| Crystal | Space group | System | Functional | Remark | Result |
|---|---|---|---|---|---|
| polar orthorhombic (Pca21) HfO2 with Y on 12.5% of the cation sites and Mo on 6.25% of the cation sites | - | stress-free, one quasi-random Hf26Y4Mo2O64 cell, single domain, axis 1 the long one and 3 along the polarization as counted from fluorite | DFT-LDA | not checked against measurements | e33 -1.71 C/m2; e31 -1.67 C/m2; e32 -1.54 C/m2; e15 -0.22 C/m2; e24 0.73 C/m2 |
| (001) facet of monoclinic-phase HfO2, fluorinated to 7.6 bridging F per nm² | - | Si atom (in SiH3; bonded to 3 H, and to O of the surface) of reacted trisilylamine (split into H6NSi2 (on Hf) and SiH3 (on O)), coverage 0.95 per nm² | r2SCAN ΔSCF on r2SCAN+rVV10 geometries | not checked against measurements; one of several forms of this termination; the surface is metastable, as it has a lower form; other products may be lower | ΔE_B(Si 2p3/2) relative to gaseous SiH3(NSi2H6) (reference Si bound to 3 H and N) 0.24 eV; Si 2p3/2 initial-state shift with respect to Si bound to 3 H and N in the gas-phase SiH3(NSi2H6) molecule 1.35 eV; ΔE_FS(Si 2p3/2) vs. Si(3 H, N) in SiH3(NSi2H6)(g) -1.11 eV |
| gas-phase Sb(N(CH3)2)3 + H -> Sb(CH3NCH2)(N(CH3)2)2 + H2 | - | - | transition-state theory with Eckart tunneling on PBE0-D3(BJ)//ωB97X-D3(BJ) | - | log10(k_∞/cm³ molecule⁻¹ s⁻¹) at 100 °C -10.3; log10(k_∞/cm³ molecule⁻¹ s⁻¹) at 200 °C -10.3; log10(k_∞/cm³ molecule⁻¹ s⁻¹) at 300 °C -10.3; log10(k_∞/cm³ molecule⁻¹ s⁻¹) at 400 °C -10.3 |
| amorphous oxide of In and Ga in the atomic ratio 1:5 | - | O atom (bonded to 1 In and 2 Ga; 2.87 Å from the defect) at an O vacancy (charge +2; the missing O was bonded to 1 In and 2 Ga; nearest metals Ga at 2.1 Å, In at 2.3 Å, Ga at 3.1 Å, Ga at 3.5 Å and In at 3.6 Å) | HSE06 on r2SCAN geometries | such values missed their lab check; a learned potential made the glass | ¹⁷O C_Q 5.16 MHz |
| a shorted capacitor of polar (Pca21) HfO2 (001) between Re(0001) electrodes | - | 8 cation planes thick, hcp Re strained to fit the film, abrupt single-domain model, polarization counted from cubic fluorite | PBEsol in Quantum ESPRESSO on r2SCAN+rVV10 geometries | not checked against measurements; the electrode is strained by up to 5.3% | through-thickness electric field in the film (positive along P, negative against it) 7.2 MV/cm |
| N substituting for O near the a-HfO2/a-InGa3Zn2O8 interface | - | 0.1 Å into the amorphous InGa3Zn2O8 from interface 1, at a site bonded to 2 Hf + 1 In | HSE | one site in one model | total spin moment in charge state +3 2 μB; length of the shortest bond formed by the N atom, with O, charge state +3 1.229 angstrom; intrinsic atomic orbital (IAO) partial charge of N in charge state +3 -0.16 e; Hirshfeld spin population of the most spin-polarized atom, N, charge state +3 1.01 μB |
| aqueous conversion of [Sn(C2O4)2(H2O)2] (octahedral, singlet, ligand bound by 4 carboxyl O) to [Sn(C2O4)2(H2O)3] (pentagonal bipyramidal, singlet, ligand bound by 4 carboxyl O) | - | balanced by liquid water; ligand, in any protonation state: oxalate | LC-ωPBE-D3(BJ)/SMD//B3LYP-D4 with no outer waters | not checked against measurements | standard free energy change ΔG° at 25 °C 18.5 kJ mol⁻¹ |
| perovskite polymorph of KNbO3 | - | (110) film at 0% biaxial strain, space group R3m, pseudocubic axes a ≤ b | r2SCAN+rVV10 | not checked against measurements; one mode may be slightly unstable | polar displacement parallel to a averaged over niobium sites 0.106 angstrom; average b-axis polar displacement of niobium atoms 0.108 angstrom; mean polar displacement Δ_Nb along c 0.106 angstrom |
| amorphous oxide of In and Ga in the atomic ratio 2:1 | - | 10 O atoms (those within 4 Å of the defect) at interstitial H (charge -1; as H on metal; nearest metals In at 1.8 Å, In at 1.9 Å, In at 2.9 Å, In at 3.0 Å and Ga at 3.7 Å) | r²SCAN | not checked against measurements; a learned potential made the glass; usually not the lowest form at this charge; without the cell's charged background, about 0.2 eV higher per unit of positive charge | mean O 1s ΔBE (initial state, same atoms, defective minus defect-free) -0.24 eV |
| bare Ta(110) substrate | - | ordered monolayer of the carboxylic acid C12H22O2 (R-COOH → RCOO* + ½ H2, R = undec-10-enyl), 4.35 molecules per nm², 1 per cell | rev-vdW-DF2 | this kind of calculation missed its lab check; such changes were mostly too negative; a carboxylate has bent over, and binds through its carbon too | overlayer-induced change in work function ΔW -1.26 eV |
| CoSi2 | Fm-3m, #225 | Cl randomly substituted for Co, 5.8 per 100 lattice sites, or 17% of the Co sites, atoms at rest, averaged over directions | PBEsol + Kubo-Greenwood | many defects may have changed form on relaxing; not fully relaxed | ρ_0 204 micro-ohm cm; residual electrical resistivity normalized by defect concentration 35 μΩ cm per % of sites |
| N2H4* dissociation to 2 NH2* on Mo(321) pre-covered with 7.2 Cl atoms/nm² | - | 1.11 nm² cell | harmonic transition-state theory on optB88-vdW//rev-vdW-DF2 | the same calculation in rev-vdW-DF2 missed its lab check on clean surfaces' barriers | log10(k_1/s⁻¹), forward step, T = 200 °C 8.5; log10(k_1/s⁻¹), forward step, T = 300 °C 9.4; log10(k_1/s⁻¹), forward step, T = 400 °C 10.0; 300 °C reverse rate constant per site at unit coverages, log10(k/s⁻¹) -14.7 |
| wurtzite ZnO(10-10) hydroxylated to 3.0 terminal and 3.0 bridging OH plus 3.0 adsorbed H2O per nm² | - | Cl atom (in ClMoO2; bonded to Mo) of reacted MoO2Cl2 (split into ClHMoO3 (with OH from the slab, with no bond to the surface) and Cl (on Zn)), coverage 0.75 per nm² | r2SCAN ΔSCF on r2SCAN+rVV10 geometries | its lab check passed, but had no case like this; other products may be lower | binding energy E_b of the chlorine 2p3/2 level with respect to the vacuum level of the surface without adsorbates (calibrated to one measured line) 204.48 eV |
| amorphous SiO2 surface carrying 4.1 × 10¹⁴ OH/cm² | - | band of the Si-O stretch of O bonded to Hf and Si (mixed with the symmetric Hf-O stretch of O bonded to Hf and Si; motion of the slab's own bonds; the higher in wavenumber of 2 such; one mode per cell) at the reacting site after the step (O)2HfCl2* + H2O → (O)2HfCl(OH)* + HCl (earlier: HfCl4 binds at O-H and loses Cl as HCl, then the grafted group loses Cl as HCl to another O-H), 1.5 nm² cell | r2SCAN+rVV10 | such values missed their lab check in r2SCAN+rVV10; one small patch, and a learned potential made the glass; the product may have lower forms | ν̃_harm 1127 cm-1; harmonic freq. (deuterated, H → D) 1126 cm-1 |
| reaction of Al(CH3)(NH2)Cl with NH3 to form Al(NH2)2Cl and CH4 in the gas phase | - | - | ωB97X-D3(BJ) | - | Al-N distance (new bond, first product) 1.76 angstrom; Al–N Mayer bond order in the first product (new bond) 1.23; Hirshfeld charge of Al in the first product 0.58 e; new H–C bond length in the second product 1.10 angstrom; Mayer bond order (MBO) of the newly formed H–C bond in the second product 1.00 |
| hexagonal La2O3 | P-3m1 | Fe on La's site, charge +1, spin 3, about Cs symmetry, nucleus: La with 7 O at 2.32 to 2.73 Å, 3.38 Å from the atom with the most spin, mean of 2 alike | HSE | hardly checked against measurements for such a metal; the isotropic part lacks core polarization | lanthanum-139 principal hyperfine constant closest to zero 3.59 MHz; principal ¹³⁹La hyperfine coupling of second-largest magnitude 3.64 MHz; eigenvalue of the ¹³⁹La hyperfine interaction tensor with the largest absolute value 5.51 MHz |
| amorphous indium gallium zinc oxide with an atomic ratio of In:Ga:Zn = 1:1:2 | - | O atom (neighbours Zn at 1.90 Å (which has 2 O), Ga at 1.97 Å (5 O), Zn at 2.07 Å (3 O), Zn at 2.16 Å (5 O); 2.45 Å from the defect) at an O vacancy with one H 3.4 Å away (charge 0; as H on metal; the missing O was bonded to 1 Ga and 3 Zn; the metals nearest to the vacant site are Zn at 1.8 Å, Ga at 1.8 Å, Zn at 2.9 Å, Zn at 3.4 Å and Zn at 3.4 Å) | LAK on r2SCAN geometries | not checked against measurements; a learned potential made the glass; this form is never the stable one in HSE06 | isotropic hyperfine interaction constant of the ¹⁷O nucleus -39.3 MHz; ¹⁷O hyperfine principal value (smallest in magnitude) -30.0 MHz; oxygen-17 principal hyperfine parameter A of intermediate magnitude -30.0 MHz; largest-magnitude principal value of the ¹⁷O hyperfine tensor -58.0 MHz |
| gaseous AlMe3(py) | - | name: trimethyl(pyridine)aluminium | binary-encounter-Bethe (BEB) theory on G0W0 levels//ωB97X-D3(BJ) | not checked against measurements | electron energy at the peak of the ionisation cross section 70 eV |
| monoclinic CoGe | C2/m | - | r²SCAN | not checked against measurements | Co s contribution to the projected density of states at the Fermi level 2 %; Co p contribution to the projected density of states at the Fermi level 2 %; Co d-state weight in the summed PDOS at E_F 75 %; Ge s contribution to the projected density of states at the Fermi level 3 %; Ge p contribution to the projected density of states at the Fermi level 18 % |
| gaseous NiHCl | - | name: chlorohydridonickel | binary-encounter-Bethe (BEB) theory on G0W0 levels//ωB97X-D3(BJ) | not checked against measurements | maximum total ionisation cross section by electron impact 7.10 Å²; electron energy at the peak of the ionisation cross section 83 eV |
| reaction Ta(cyclo[CCHCHCHCH])(CO)4* → Ta(CO)4* + cyclo[CCHCHCHCH]* on N-terminated ε-TaN(10-11) | - | - | RPBE//rev-vdW-DF2 | an adsorbate's ring lies on the surface, and has nearly left its metal | transition-state energy relative to the adsorbed reactant 0.51 eV |
| third intermediate in the aqueous cleavage of the Si-N bond of SiF3-NHSi(CH3)3 (a cluster model of SiCN) by acid hydrolysis with H3O⁺ | - | 3 further explicit waters, etchant at 1 mol/L, associative path; at this point: adduct | B3LYP-D4/C-PCM | - | Si–N distance to the leaving group 1.918 angstrom; Si–O distance to the incoming group 1.668 angstrom; angle of the new bond relative to the bond to the leaving group 89 deg |
| clean GaP(110) surface | - | neutral Ge atom on Ga's site, 1.25 nm² cell | RPBE//r2SCAN+rVV10 | r2SCAN+rVV10 missed its lab check | surface segregation energy referenced to layer 6, negative if favored -0.89 eV; segregation energy from the sixth atomic layer to the second atomic layer, negative if favourable -0.34 eV; segregation energy, 6th atomic layer → 3rd atomic layer (negative = favourable) -0.28 eV; segregation energy from layer 6 to layer 4, negative if favorable -0.14 eV |
| shorted capacitor of tetragonal (P4mm) PbZr0.5Ti0.5O3 (001) between Ru(0001) electrodes | - | 11 cation planes thick, ending in PbO, ordered alloy, hcp Ru strained to fit the film, single domain, planes counted from the interface that the polarization points away from | r2SCAN+rVV10 | not checked against measurements; an interface reacted | layer-averaged cation Bader charge (cation layer 1) 1.26 e; layer-averaged cation Bader charge (cation layer 2) 2.42 e; layer-averaged cation Bader charge (cation layer 3) 1.39 e; layer-averaged cation Bader charge (cation layer 4) 2.45 e; layer-averaged cation Bader charge (cation layer 5) 1.39 e; layer-averaged cation Bader charge (cation layer 6) 2.45 e |
| adsorbate-free Al(111) | - | band of the antisymmetric Al-N stretch of N bonded to two Al and two C (mixed with the skeletal bend at N bonded to two Al and two C; one mode per cell) at the reacting site before the step SiMe3* → SiMe2* + Me* (earlier: SiMe3(NMe2) dissociates at its bond to NMe2), 1.1 nm² cell | r2SCAN+rVV10 | such values missed their lab check in r2SCAN+rVV10 | ν̃_harm 427 cm-1; harmonic freq. (deuterated, H → D) 396 cm-1 |
| titanium substituted for silicon at the (111) twin boundary in MnP-structured NiSi | - | 0.88 solute atoms per nm² | GGA-PBEsol | not checked against measurements | E_seg at the most stable site vs. the same site type in bulk NiSi (negative if bound) -0.46 eV |
| Cu | Fm-3m, #225 | (100) cleavage with Ru replacing Cu atoms at the fracture plane, 3.92 Ru per nm² or 1 per 4 primitive cells of the plane, neutral cell, cut between atomic planes 1.79 Å apart | RPBE on rescaled r2SCAN geometries | not checked against measurements; may be of another magnetic state | change in rigid work of separation per Ru atom relative to the pure crystal 0.69 eV; peak cohesive stress in unrelaxed cleavage, approximated by the stress at r2SCAN's peak-stress opening 21.1 GPa; estimated change in peak cohesive stress (σ_max − σ_max,pure)/σ_max,pure at the r2SCAN peak-traction opening 15.6 % |
| polar orthorhombic (Pca21) ZrO2 with Y on 3.12% of the cation sites and V on 3.12% of the cation sites | - | stress-free, one quasi-random Zr30YVO64 cell, uniform polarization reversal with the polar and spacer layers swapping roles | r²SCAN | not checked against measurements | ferroelectric switching barrier 24.4 meV per formula unit; energy offset of the reversed-polarization state from the starting state, without dopant migration -0.5 meV per formula unit; switched charge density along c divided by two (P_s) 45.8 μC/cm² |
| Ti2AlN | P63/mmc | (10-10) surface, MAX-phase structure, 15.5 Å slab, relaxed in the 1×1 cell, a corrugated cut whose sides interlock by 0.86 Å, with Al outermost on both sides, for the Ti atom 2.36 Å below the outermost atom | r²SCAN | - | outward displacement from the ideal bulk position 0.00 angstrom; magnitude of the lateral shift from the unrelaxed bulk position 0.04 angstrom; Bader charge 1.44 e; closest Ti-N contact 2.048 angstrom |
| Sn5Cu6 | C2/c, #15 | η′-phase structure, axes b < c < a, β = 98°, in shear on (110) along [1-10], other stresses relaxed | GGA-PBEsol | - | Cauchy shear stress at 19.2% shear strain 5.53 GPa; Cauchy shear stress at 21% shear strain 5.12 GPa |
| initially bare WO3(001) (monoclinic phase), 5.5 O/nm² exchanged, 2 F in for every O out | - | 1.08 nm² cell | r2SCAN+rVV10 | a rebuilt layer, which a real surface needn't reach | number of broken back bonds per cell 2 |
| bilayer ZnBr2 on PtSe2 (CdI2-type, parallel, AbC AbC) | - | sites lettered from the bottom, anions in capitals, strained to a common lattice | DFT-LDA | not checked against measurements | E_VBM − E_vac (top side) -5.599 eV; conduction band minimum relative to the top vacuum level -4.213 eV |